{"compound": "tetragonal Rb₅AgO₂Te", "space_group": "P4/mmm", "system": "fixed Cs₅AgO₂Te cell", "method": "DFT-HSE06", "calculated smallest direct gap [eV]": 2.150}